Calculations on Rh substituting for Zn in InGaZnO4 [R3m] (1 in 7) with DFT (r2SCAN) (remark: doubtful: the moment doesn't fit the electron count, so bands are partly filled on this k-mesh) yield a net spin moment of the cell of 1.222 μB and a largest spin moment on one atom of 0.867 μB.
With DFT (r2SCAN), we obtain for tetragonal Ta3Ni2 intermetallic [I4/mmm] a density of states within about 0.4 eV of the Fermi level of 0.736 states/eV per atom.
With DFT (PBEsol), we obtain for a (11-20)-oriented surface of lithium niobate-type magnesium titanium trioxide (7.6 Å thick film) a surface energy of 1.43 J/m².
Calculations on cubic iridium silicide (Ir7Si) [Fm-3m] with DFT (r2SCAN) yield a density of states within about 0.4 eV of the Fermi level of 0.744 states/eV per atom.
Calculations on orthorhombic TaRh intermetallic [Pmma] with r2SCAN-L (remark: doubtful: it includes the strain energy of another functional's geometry) yield a formation energy of -0.43 eV per atom.
With r2SCAN+rVV10, we obtain for O-site P (P(O)) (next to 1 Ga) in monoclinic calcium manganese gallium oxide (Ca2MnGaO5) [Cm] (sublattice concentration 1/20) a density of states within about 0.4 eV of the Fermi level of 0.073 states/eV per atom, a spin polarisation near the Fermi level of 97.91 %, a net spin moment of the cell of 15 μB and a largest spin moment on one atom of 3.523 μB.
Calculations on rhombohedral ordered Ga0.875Al0.125As0.125Sb0.875 [R3m] with hybrid DFT (HSE06) yield a calculated gap between filled and empty levels of 0.065 eV.
Calculations on a 2D sheet of monoclinic HPbOI [C2/m] (layer count 2) with rVV10 yield a calculated smallest direct gap of 2.131 eV.
Calculations on O-site As (As(O)) (site 8 of 9) in triclinic titanium oxide (Ti5O9) [P-1] (sublattice concentration 1/18) with DFT (r2SCAN) yield a density of states within about 0.4 eV of the Fermi level of 0.379 states/eV per atom and a largest spin moment on one atom of 0.409 μB.
Calculations on Ge23Se [P1] (middle pair) with DFT (r2SCAN) (remark: doubtful: the cells may differ in a second way, such as a distortion that only some of them made, so their differences needn't come from the stated change) yield an interaction energy of the pair (negative for attraction) of -0.663 eV.
With DFT (PBEsol), we obtain for a (11-20)-oriented surface of trigonal hafnium cobalt copper germanide (Hf2CoCuGe2) [P3m1] (6.1 Å thick film) a surface energy of 2.22 J/m².
Calculations on orthorhombic FeCd6 intermetallic [Cmcm] with MACE-MPA-0 (machine-learned potential) yield a bulk modulus of 50 GPa.
Calculations on a neutral Co-on-B antisite defect (Co(B)) in orthorhombic manganese cobalt boride (MnCo3B2) [Fmm2] (relative to the pure elements, supercell of 36 atoms) with DFT (PBEsol) yield a formation energy of 2.55 eV.
Calculations on Rb-site Ba (Ba(Rb)) in rhombohedral RbO3I [R3m] (with 14.3% barium) with DFT (r2SCAN) yield a lattice constant a of 6.326 Å, a lattice constant c of 7.879 Å, a mean distance from the doped site to its 12 nearest neighbours of 3.060 Å and a change in volume per atom of -1.892 %.
Calculations on a (110)-oriented surface of cubic gold silver antimonide (AuAgSb) [F-43m] (4.5 Å thick film) with HSEsol yield a density of states within about 0.2 eV of the Fermi level of 0.421 states/eV per atom.
With DFT-LDA, we obtain for the (10-10) surface of BaSr [P-3m1] (7.4 Å film) a work function of 2.52 eV.
With DFT (r2SCAN), we obtain for Hf4V4SiGe3 [Amm2] a volume of 16.3 Å³ per atom.
With WC, we obtain for As substituting for Ti in TiS2 [I41/amd] (1 in 8) a calculated gap between filled and empty levels of 0.000 eV.
With BLYP, we obtain for Ga7P4AsSb2 [Cm] a calculated widest gap near the Fermi level of 0.369 eV and a calculated gap between filled and empty levels of 0.369 eV.
Calculations on a neutral Sn-on-In antisite defect (Sn(In)) (site 1 of 3) in tetragonal Sr2Ag3In4Sn intermetallic [P-4m2] (relative to the pure elements, supercell of 30 atoms) with r2SCAN+SOC (remark: doubtful: it includes the strain energy of another functional's geometry) yield a formation energy of -0.04 eV.
Calculations on a neutral Ba vacancy defect (Vac(Ba)) (next to 1 Ag and 2 Rh) in rhombohedral Ba8Rh3Ag intermetallic [R-3m] (relative to the pure elements, supercell of 24 atoms) with BEEF-vdW (remark: doubtful: it includes the strain energy of another functional's geometry) yield a formation energy of 1.35 eV.
With hybrid DFT (HSE06), we obtain for the (100) surface of Ta5Au [Cmmm] (5.1 Å film) (remark: doubtful: it includes the strain energy of another functional's geometry) a surface energy of 2.77 J/m².
Calculations on monoclinic PbGeGa2F10 [C2] with HLE17 (remark: doubtful) yield a hole mass (harmonic mean over directions) of 5.924 m_e.
With hybrid DFT (HSE06), we obtain for a (110)-oriented surface of tetragonal TiNbMnRu intermetallic [P4mm] (10.7 Å thick film) a density of states within about 0.2 eV of the Fermi level of 0.441 states/eV per atom.